Simulation summary

When an O atom (bonded to 1 In, 1 Ga and 1 Zn; 2.88 Å from the defect) at interstitial H (charge -1; as H on metal; nearest metals Ga at 1.6 Å, In at 1.9 Å, Zn at 2.7 Å, Zn at 3.0 Å and Ga at 3.2 Å) in amorphous In-Ga-Zn oxide (In:Ga:Zn = 2:1:3) is calculated with HSE06 on r2SCAN geometries (remark: such values missed their lab check; a learned potential made the glass; usually not the lowest form at this charge), the ¹⁷O quadrupole coupling constant (C_Q) is -4.32 MHz.

We ran HSE06 on r2SCAN geometries on an O atom (bonded to 1 Ga and 2 Zn; 3.05 Å from the defect) at interstitial H (charge -1; as a hydroxyl; nearest metals Zn at 2.4 Å, Zn at 2.5 Å, Ga at 2.6 Å, Zn at 2.7 Å and Ga at 2.9 Å) in amorphous GaZnO_x (Ga/Zn = 1/1) (remark: such values missed their lab check; a learned potential made the glass; metals trap two of the electrons) and found that its ¹⁷O quadrupole coupling constant (C_Q) is -4.74 MHz.

When an O atom (bonded to 3 Ga; 3.28 Å from the defect) at an O vacancy holding one H (charge +1; as H on metal; the missing O was bonded to 2 Ga and 1 Zn; nearest metals Ga at 1.7 Å, Zn at 2.2 Å, Ga at 2.9 Å, Ga at 3.0 Å and Zn at 3.3 Å) in amorphous In-Ga-Zn oxide (In:Ga:Zn = 1:2:1) is calculated with LAK on r2SCAN geometries (remark: such values missed their lab check; a learned potential made the glass; includes a lasting rearrangement of the glass), the ¹⁷O quadrupole coupling constant (C_Q) is 3.74 MHz.

We ran LAK on r2SCAN geometries on an O atom (bonded to 1 In and 3 Zn; 3.95 Å from the defect) at an O vacancy with one H 2.9 Å away (charge -1; as H on metal; the missing O was bonded to 1 In and 3 Zn; the metals nearest to the vacant site are Zn at 1.5 Å, Zn at 1.6 Å, Zn at 1.9 Å, In at 2.7 Å and In at 2.9 Å) in amorphous InZnO_x (In/Zn = 1/2) (remark: such values missed their lab check; a learned potential made the glass; metals trap two of the electrons, and in HSE06 such forms are almost never as stable as charge +1) and found that its ¹⁷O quadrupole coupling constant (C_Q) is 1.46 MHz.

We ran r2SCAN on an O atom (bonded to 3 In; 3.89 Å from the defect) at an O vacancy holding one H (charge +1; as H on metal; the missing O was bonded to 3 In; nearest metals In at 2.0 Å, In at 2.3 Å, In at 3.4 Å, In at 3.6 Å and In at 3.8 Å) in amorphous InZnO_x (In/Zn = 2/1) (remark: such values missed their lab check; a learned potential made the glass) and found that its ¹⁷O quadrupole coupling constant (C_Q) is 3.16 MHz and its asymmetry parameter η of the electric field gradient tensor is 0.62.

When an O atom (bonded to 1 Ga and 2 Zn; 3.18 Å from the defect) at an O vacancy (charge +2; the missing O was bonded to 3 Ga; nearest metals Ga at 2.3 Å, Ga at 2.3 Å, Ga at 2.9 Å, Ga at 3.0 Å and Zn at 3.3 Å) in amorphous GaZnO_x (Ga/Zn = 5/1) is calculated with LAK on r2SCAN geometries (remark: such values missed their lab check; a learned potential made the glass; includes a lasting rearrangement of the glass; the sign means little, as η is near 1), the ¹⁷O quadrupole coupling constant (C_Q) is 4.90 MHz.

When an O atom (bonded to 1 In and 3 Ga at 1.97 to 2.28 Å) in amorphous InGaO_x (In/Ga = 1/1) (no defects, quench #6) is calculated with LAK on r2SCAN geometries (remark: such values missed their lab check; a learned potential made the glass), the ¹⁷O quadrupole coupling constant (C_Q) is 3.53 MHz.

We ran LAK on r2SCAN geometries on an O atom (bonded to 4 In at 2.10 to 2.27 Å) in non-crystalline InGaZnO4 formed by cooling at 3 kelvin per picosecond (no defects, quench #6) (remark: such values missed their lab check; a learned potential made the glass) and found that its ¹⁷O quadrupole coupling constant (C_Q) is 0.86 MHz.

When an O atom (of a hydroxyl; neighbours Ga at 1.91 Å (which has 6 O), Ga at 2.13 Å (4 O), Ga at 2.18 Å (5 O); H at 0.978 Å; 0.98 Å from the defect) at interstitial H (charge -1; as a hydroxyl; nearest metals Ga at 2.2 Å, Ga at 2.3 Å, Ga at 2.3 Å, Ga at 2.6 Å and Ga at 2.7 Å) in amorphous InGaO_x (In/Ga = 1/5) is calculated with r2SCAN (remark: such values missed their lab check; a learned potential made the glass; metals trap two of the electrons, and in HSE06 such forms are almost never as stable as charge +1; includes a lasting rearrangement of the glass; the sign means little, as η is near 1), the ¹⁷O quadrupole coupling constant (C_Q) is -4.59 MHz and the asymmetry parameter η of the electric field gradient tensor is 0.87.

We ran LAK on r2SCAN geometries on an O atom (bonded to 1 Ga and 2 Zn at 1.80 to 1.93 Å) in amorphous GaZnO_x (Ga/Zn = 2/1) (no defects, quench #3) (remark: such values missed their lab check; a learned potential made the glass) and found that its ¹⁷O quadrupole coupling constant (C_Q) is 5.15 MHz.

We ran HSE06 on r2SCAN geometries on an O atom (bonded to 3 Ga; 2.10 Å from the defect) at an O vacancy holding two H (charge +2; as one H on metal and a hydroxyl; the missing O was bonded to 3 Ga; nearest metals Ga at 1.8 Å, Ga at 1.9 Å, Ga at 2.3 Å, Ga at 3.0 Å and Ga at 3.7 Å) in amorphous Ga2O3 (remark: such values missed their lab check; a learned potential made the glass) and found that its ¹⁷O quadrupole coupling constant (C_Q) is 6.16 MHz.

We ran r2SCAN on an O atom (bonded to 1 In and 2 Ga; 2.69 Å from the defect) at an O vacancy holding one H (charge +1; as H on metal; the missing O was bonded to 2 In and 2 Ga; nearest metals Ga at 1.8 Å, Ga at 2.1 Å, In at 2.5 Å, In at 2.6 Å and In at 3.6 Å) in amorphous In-Ga-Zn oxide (In:Ga:Zn = 3:2:1) (remark: such values missed their lab check; a learned potential made the glass) and found that its ¹⁷O quadrupole coupling constant (C_Q) is 4.26 MHz and its asymmetry parameter η of the electric field gradient tensor is 0.82.

We ran r2SCAN with semicore states on an O atom (bonded to 2 In and 1 Zn at 1.88 to 2.10 Å) in amorphous InZnO_x (In/Zn = 1/1) (no defects, quench #6) (remark: such values missed their lab check; a learned potential made the glass) and found that its ¹⁷O quadrupole coupling constant (C_Q) is 4.02 MHz.

We ran LAK on r2SCAN geometries on an O atom (bonded to 2 In and 2 Ga; 3.44 Å from the defect) at interstitial H (charge -1; as a hydroxyl; nearest metals Ga at 2.6 Å, In at 2.7 Å, In at 2.7 Å, In at 2.8 Å and Ga at 3.0 Å) in amorphous InGaO_x (In/Ga = 2/1) (remark: such values missed their lab check; a learned potential made the glass; it may ionize in a larger cell; metals trap two of the electrons, and in HSE06 such forms are almost never as stable as charge +1) and found that its ¹⁷O quadrupole coupling constant (C_Q) is 1.81 MHz.

We ran HSE06 on r2SCAN geometries on an O atom (bonded to 4 In; to 3 In without the defect; 2.90 Å from the defect) at interstitial H (charge -1; as a hydroxyl; nearest metals In at 2.6 Å, In at 2.7 Å, In at 2.7 Å, In at 2.7 Å and In at 2.9 Å) in am-In2O3 (remark: such values missed their lab check; a learned potential made the glass; it may ionize in a larger cell; metals trap two of the electrons, and in HSE06 such forms are almost never as stable as charge +1) and found that its ¹⁷O quadrupole coupling constant (C_Q) is 2.89 MHz.

When an O atom (bonded to 3 In and 1 Ga at 2.07 to 2.25 Å) in amorphous InGaO_x (In/Ga = 1/2) (no defects, quench #3) is calculated with LAK on r2SCAN geometries (remark: such values missed their lab check; a learned potential made the glass), the ¹⁷O quadrupole coupling constant (C_Q) is 1.92 MHz.

When an O atom (bonded to 3 Ga at 1.84 to 1.98 Å) in amorphous In-Ga-Zn-O (In:Ga:Zn = 1:4:1) (no defects, quench #5) is calculated with LAK on r2SCAN geometries (remark: such values missed their lab check; a learned potential made the glass), the ¹⁷O quadrupole coupling constant (C_Q) is 4.95 MHz.

We ran r2SCAN on an O atom (bonded to 3 In and 1 Zn; to 2 In and 1 Zn without the defect; 3.94 Å from the defect) at interstitial H (charge -1; as H on metal; nearest metals In at 1.9 Å, In at 2.0 Å, In at 2.9 Å, Zn at 3.1 Å and Zn at 3.4 Å) in amorphous InZnO_x (In/Zn = 5/1) (remark: such values missed their lab check; a learned potential made the glass; usually not the lowest form at this charge) and found that its ¹⁷O quadrupole coupling constant (C_Q) is 0.98 MHz and its asymmetry parameter η of the electric field gradient tensor is 0.80.

We ran HSE06 on r2SCAN geometries on an O atom (bonded to 1 Ga and 2 Zn; 2.93 Å from the defect) at an O vacancy (charge 0; the missing O was bonded to 1 Ga and 3 Zn; nearest metals Ga at 1.4 Å, Zn at 1.7 Å, Zn at 2.0 Å, Zn at 2.3 Å and Zn at 3.4 Å) in amorphous GaZnO_x (Ga/Zn = 1/5) (remark: such values missed their lab check; a learned potential made the glass) and found that its ¹⁷O quadrupole coupling constant (C_Q) is 3.79 MHz.

When an O atom (bonded to 4 Zn at 1.91 to 2.08 Å) in amorphous GaZnO_x (Ga/Zn = 1/2) (no defects, quench #4) is calculated with r2SCAN with semicore states (remark: such values missed their lab check; a learned potential made the glass), the ¹⁷O quadrupole coupling constant (C_Q) is -2.41 MHz.

When an O atom (bonded to 1 In and 3 Zn; 3.44 Å from the defect) at an O vacancy (charge +2; the missing O was bonded to 4 Zn; nearest metals Zn at 2.2 Å, Zn at 2.4 Å, Zn at 2.5 Å, Zn at 2.8 Å and Zn at 3.5 Å) in amorphous InZnO_x (In/Zn = 1/3) is calculated with LAK on r2SCAN geometries (remark: such values missed their lab check; a learned potential made the glass; the sign means little, as η is near 1), the ¹⁷O quadrupole coupling constant (C_Q) is -2.11 MHz.

When an O atom (neighbours Ga at 1.80 Å (which has 4 O), Ga at 1.85 Å (4 O), In at 2.28 Å (5 O); 3.38 Å from the defect) at an O vacancy (charge +2; the missing O was bonded to 1 In and 2 Ga; nearest metals Ga at 2.4 Å, In at 2.5 Å, Ga at 3.4 Å, In at 3.4 Å and Ga at 3.4 Å) in amorphous In-Ga-Zn oxide (In:Ga:Zn = 2:3:1) is calculated with r2SCAN (remark: such values missed their lab check; a learned potential made the glass; includes a lasting rearrangement of the glass), the ¹⁷O quadrupole coupling constant (C_Q) is 3.48 MHz and the asymmetry parameter η of the electric field gradient tensor is 0.14.

We ran HSE06 on r2SCAN geometries on an O atom (bonded to 1 In, 2 Ga and 1 Zn; 3.15 Å from the defect) at interstitial H (charge -1; as H on metal; nearest metals In at 1.8 Å, In at 2.1 Å, In at 2.8 Å, Ga at 3.1 Å and In at 3.2 Å) in amorphous In-Ga-Zn oxide (In:Ga:Zn = 2:1:1) (remark: such values missed their lab check; a learned potential made the glass; usually not the lowest form at this charge) and found that its ¹⁷O quadrupole coupling constant (C_Q) is 3.01 MHz.

We ran LAK on r2SCAN geometries on an O atom (bonded to 1 In, 1 Ga and 1 Zn; 3.90 Å from the defect) at interstitial H (charge -1; as a hydroxyl; nearest metals Zn at 2.5 Å, Ga at 2.7 Å, In at 2.7 Å, Zn at 2.7 Å and In at 2.9 Å) in amorphous In-Ga-Zn-O (In:Ga:Zn = 3:1:1) (remark: such values missed their lab check; a learned potential made the glass; it may ionize in a larger cell; metals trap two of the electrons, and in HSE06 such forms are almost never as stable as charge +1) and found that its ¹⁷O quadrupole coupling constant (C_Q) is 4.40 MHz.